Calculated properties

Compound & Space group & Case & Functional & Remark & Result \\
\hline
amorphous Al2O3 with 7.2 OH per nm² & - & MoCl5 adsorbed on a full inhibitor layer of methanethiol (bound by MeSH + OH* → CH3S* + H2O; 4.5 per nm²), less one molecule per cell,, 1.11 nm² cell & rev-vdW-DF2//r2SCAN+rVV10 & not checked against measurements; includes a rearrangement of the surface; one patch of a glass that a learned potential made; the slab has a lower form & molecular adsorption energy, E(surface + molecule) − E(surface) − E(molecule) -1.53 eV \\
Mo$_{3}$BaSe$_{3}$ & P6$_{3}$/m & r2SCAN structure & DFT-PBEsol & - & ⟨v$_{F}$⟩ 3.94 ×10⁵ m/s \\
β-Si$_{3}$N$_{4}$(0001) with surface densities of 6.0 nm⁻² for NH$_{2}$ and 6.0 nm⁻² for NH & - & band of the antisymmetric N-H stretch of NH2 bonded to Hf and Si (mixed with the N-H stretch of weakly hydrogen-bonded NH bonded to two Si; one mode per cell) at the reacting site after the step N-H* + Hf(NEtMe)4 → N-Hf(NEtMe)3* + HNEtMe, 1.5 nm² cell & r2SCAN+rVV10 & such values missed their lab check in r2SCAN+rVV10; the product may have lower forms; rough for a hydrogen-bonded group & anharmonic vibrational frequency in the Morse approximation 3367 cm^-1 \\
bare, unpassivated (-111) surface of the monoclinic polymorph of HfO$_{2}$ & - & surface Hf atom (bonded to 7 O, and to Cl of the adsorbate; 1.5 Å below the adsorbate-free surface's top heavy atom) beside the adsorbed product of the step HfCl3* → HfCl2* + Cl* (earlier: HfCl4 dissociates at its bond to Cl), coverage 0.76 per nm² & PBEsol ΔSCF on r2SCAN+rVV10 geometries & its lab check passed, but had no case like this; its calibration, in a metal, may not carry over; the product may have lower forms; less sure for a transition metal in a compound & Hf 4f7/2 core-electron binding energy (CEBE) from the adsorbate-free substrate's vacuum level on a scale anchored to one measured line 21.27 eV \\
α-quartz silica & P3$_{2}$21 & pair made of a Si vacancy and a H interstitial, charge -3, C1 symmetry, local vibrational mode: the highest of 3, mainly a stretch of O-H & DFT-r2SCAN & may depend on the cell's size and k-points; rough, as the stretch pulls hard on its neighbours & harmonic frequency shift on replacing the defect's hydrogen with deuterium -580.9 cm^-1; harmonic isotopic frequency ratio ω_H/ω$_{D}$ (D substituted for the H atom of the defect) 1.348; harmonic wavenumber shift Δν for ¹⁸O-for-¹⁶O substitution at one oxygen atom 1.05 Å from the defect's hydrogen -9.4 cm^-1 \\
gas-phase electron-impact dissociative ionization CH$_{3}$CF$_{3}$ + e⁻ → CH$_{3}$⁺ + CF$_{3}$ + 2e⁻ & - & parent molecule: 1,1,1-trifluoroethane & PBE0-D3(BJ)//ωB97X-D3(BJ) & - & thermodynamic threshold energy at 0 K 14.21 eV \\
layered hexagonal (held flat) Ga0.75Sc0.25N with B on 16.7% of the cation sites & - & stress-free, one quasi-random Ga28Sc12B8N48 cell & r2SCAN+rVV10 & - & CN_eff(N) 2.5; average length of bonds to N 1.751 angstrom \\
am-InGaZnO$_{4}$ & - & O atom (bonded to 3 In; 3.96 Å from the defect) at interstitial H (charge -1; as a hydroxyl; nearest metals Zn at 2.3 Å, Ga at 2.3 Å, In at 2.6 Å, Ga at 2.7 Å and Ga at 3.2 Å) & HSE06 on r2SCAN geometries & such values missed their lab check; a learned potential made the glass; it may ionize in a larger cell; metals trap two of the electrons, and in HSE06 such forms are almost never as stable as charge +1; includes a lasting rearrangement of the glass; the sign means little, as η is near 1 & ¹⁷O quadrupole coupling C_Q (eQV_zz/h) 4.89 MHz \\